With r2SCAN meta-GGA, we obtain for Se substituting for Te in Mg3HgTe4 (P-43m) (1 in 16) an energy of substitution of -0.6 eV.

With vdW-DF3-opt1, we obtain for Cd substituting for Al (site 2 of 3) in La2PtCu3Al4 (P-4m2) (1 in 16) (remark: doubtful: it includes the strain energy of another functional's geometry) an energy of substitution of 0.7 eV.

With r2SCAN+rVV10, we obtain for a cadmium-for-magnesium substitution in hexagonal MoMgN2 (#194) (1 out of 8) (remark: doubtful: it includes the strain energy of another functional's geometry) an energy of substitution of 4.4 eV.

With r2SCAN meta-GGA, we obtain for a cadmium-for-gallium substitution (site 7 of 7) in triclinic AlGa7N5As3 (#1) (1 out of 14) (remark: doubtful) an energy of substitution of -0.3 eV.

Calculations on Sn substituting for Ta in Ta2Fe3Ni (R-3m) (1 in 8) with SevenNet-0 (machine-learned potential) yield an energy of substitution of 1.2 eV.

Calculations on an iridium-for-rhodium substitution in tetragonal Rh2BaP2 (#139) (1 out of 10) with N12 yield an energy of substitution of 0.2 eV.

With HSE06 hybrid DFT, we obtain for an aluminum-for-gallium substitution in tetragonal GaCd2AgSe4 (#121) (1 out of 5) (remark: doubtful: it includes the strain energy of another functional's geometry) an energy of substitution of -0.8 eV.

Calculations on a molybdenum-for-arsenic substitution in cubic Cu3AsS4 (#215) (1 out of 4) with DFT (PBEsol) yield an energy of substitution of -1.1 eV.

Calculations on Pt substituting for Au (site 2 of 3) in Au6Si (P4/mmm) (1 in 24) with AM05 (remark: doubtful: it includes the strain energy of another functional's geometry) yield an energy of substitution of 0.3 eV.

With WC, we obtain for a scandium-for-strontium substitution (site 1 of 2) in rhombohedral CuSr2Ba (#160) (1 out of 14) (remark: doubtful: it includes the strain energy of another functional's geometry) an energy of substitution of 0.2 eV.

Calculations on a bismuth-for-lead substitution in orthorhombic PbCaBa (#62) (1 out of 8) with DFT (PBEsol) yield an energy of substitution of -0.6 eV.

Calculations on a silver-for-niobium substitution (site 1 of 2) in orthorhombic RhNb (#51) (1 out of 12) with r2SCAN+rVV10 (remark: doubtful: it includes the strain energy of another functional's geometry) yield an energy of substitution of 1.2 eV.

Calculations on an arsenic-for-iron substitution (site 2 of 2) in hexagonal FeBaO3 (1 out of 6) with BEEF-vdW (remark: doubtful: it includes the strain energy of another functional's geometry) yield an energy of substitution of -0.3 eV.

With rMS-RPBEl, we obtain for a selenium-for-sulfur substitution in chalcopyrite copper gallium sulfide (1 out of 16) (remark: doubtful: it includes the strain energy of another functional's geometry) an energy of substitution of 0.2 eV.

Calculations on a gallium-for-indium substitution (next to 4 In and 8 Ti) in orthorhombic In3Ti5 (#65) (1 out of 12) with WC (remark: doubtful: it includes the strain energy of another functional's geometry) yield an energy of substitution of -0.4 eV.

Calculations on a gold-for-ruthenium substitution in cubic Ga6IrRuBa2 (#225) (1 out of 4) with DFT-LDA (remark: doubtful: it includes the strain energy of another functional's geometry) yield an energy of substitution of 0.6 eV.

With rVV10, we obtain for Na substituting for Ge in GeBi2Te4 (R-3m) (1 in 4) an energy of substitution of -1.0 eV.

With r2SCAN-L, we obtain for Li substituting for Pd in Pd (Fm-3m) (1 in 27) (remark: doubtful: it includes the strain energy of another functional's geometry) an energy of substitution of -1.1 eV.

With HSE06 hybrid DFT, we obtain for a thallium-for-indium substitution in orthorhombic Ga2InY5 (#69) (1 out of 4) an energy of substitution of 0.1 eV.

With DFT (PBEsol), we obtain for a bismuth-for-arsenic substitution in 2H-gallium arsenide (1 out of 24) an energy of substitution of 1.1 eV.

Calculations on an arsenic-for-nitrogen substitution in hexagonal La4NS3Cl3 (#186) (1 out of 4) with DFT (PBEsol) yield an energy of substitution of 3.9 eV.

Calculations on Si substituting for Ga in ScAuGa (P-6m2) (1 in 12) with HSE06 hybrid DFT yield an energy of substitution of 0.1 eV.

Calculations on an aluminum-for-gallium substitution in chalcopyrite silver gallium selenide (#122) (1 out of 10) with r2SCAN+D3(BJ)-ATM yield an energy of substitution of -0.8 eV.

Calculations on a silicon-for-indium substitution (site 1 of 2) in indium antimonide-IV (#63) (1 out of 12) with DFT (PBEsol) (remark: doubtful) yield an energy of substitution of 1.0 eV.

With HSE06 hybrid DFT, we obtain for P substituting for Te (site 2 of 2) in La6GeTe3S2 (C2/m) (1 in 9) an energy of substitution of 0.3 eV.

With DFT (PBEsol), we obtain for a beryllium-for-boron substitution in rhombohedral BaB2VO6 (#148) (1 out of 8) an energy of substitution of 0.3 eV.

With DFT (PBEsol), we obtain for Ta substituting for Nb (site 1 of 5) in Nb14MoRh (P4/mmm) (1 in 28) an energy of substitution of 0.0 eV.

Calculations on a lanthanum-for-strontium substitution in tetragonal Sn3AlAu4Sr2 (#115) (1 out of 6) with PET-OMat-S (machine-learned potential) yield an energy of substitution of -0.4 eV.

Calculations on a sulfur-for-germanium substitution in zinc-blende SiGe (1 out of 27) with r2SCAN meta-GGA (remark: doubtful) yield an energy of substitution of 1.5 eV.

Calculations on Co substituting for Cr in CrPt2Pd (P4/mmm) (1 in 8) with HSE06 hybrid DFT (remark: doubtful: it includes the strain energy of another functional's geometry) yield an energy of substitution of 0.1 eV.

With DFT (PBEsol), we obtain for a strontium-for-calcium substitution in tetragonal Fe2CaBaO6 (#123) (1 out of 4) an energy of substitution of -0.2 eV.

With HSE06 hybrid DFT, we obtain for a gold-for-chromium substitution in MoSi2-type AlCr2 (1 out of 18) an energy of substitution of -0.3 eV.